{"compound": "GaAs–40% GaP solid solution with 10^16.87 cm⁻³ Be doping, grown at 770 °C (anion share 0.5)", "method": "Our DFT code (r2SCAN)", "log10 of the p-type carrier density in 1/cm³": 16.85, "log10 of the solubility limit in cm⁻³": 20.35, "supersaturation Δμ [eV]": -1.26}
{"compound": "Al2O3: α-Al2O3 with 1 Al and 1 H added, in charge state +2, structure c6bc84", "method": "Our DFT code (PBEsol)", "total energy change from the initial state [eV]": -2.94}
{"compound": "400 °C-annealed GaAs with an AlAs content of 25% and beryllium doping of 10^18.8 cm⁻³ (growth conditions: 400 °C, anion share 0.55, 10^−1 bar hydrogen)", "method": "VASP (PBEsol)", "log10 of the p-type carrier density in 1/cm³": 18.80, "supersaturation Δμ [eV]": -0.321}
{"compound": "monoclinic Al5CuNd3", "space_group": "P2/m, No. 10", "system": "NSP calculation", "method": "r²SCAN", "mean atomic volume [Å³ per atom]": 22.6}
{"compound": "hexagonal Pt5NiHf2", "space_group": "P-62m, No. 189", "system": "(21-30) surface plane, NSP calculation", "method": "r²SCAN", "γ_surf [J m⁻²]": 2.18}
{"compound": "trigonal Zn2LiCsSb2", "space_group": "P-3m1, No. 164", "method": "r²SCAN", "mean atomic volume [Å³ per atom]": 27.7}
{"compound": "monoclinic HfPdF8", "space_group": "C2/m, No. 12", "method": "r2SCAN+rVV10", "theoretical bandgap [eV]": 1.10}
{"compound": "hexagonal AlBaSi", "space_group": "P-6m2, No. 187", "system": "(11-22) surface plane", "method": "r2SCAN+rVV10", "γ_surf [J m⁻²]": 0.92}